Calculated properties

We ran BLYP on the (100) surface plane of BaPt4Si4 (space group I4/m, #87) (12.7 Å film) (remark: doubtful: it includes the strain energy of another functional's geometry) and found that its specific surface energy is 0.86 J/m2.
We ran hybrid DFT (HSE06) on In2Ga2PSb3 (space group R-3m, #166) and found that its calculated bandgap energy is 0.00 eV.
When a 2D slab of VCdI4 (space group C2/m, #12) (1 layer) is calculated with r²SCAN+D3(BJ), the largest atomic spin magnetic moment is 2.791 μB.
We ran hybrid DFT (HSE06) on Au at the Sn position in hexagonal Mn3Sn (1 in 6) (remark: doubtful: it includes the strain energy of another functional's geometry) and found that its ΔE_sub is -0.88 eV.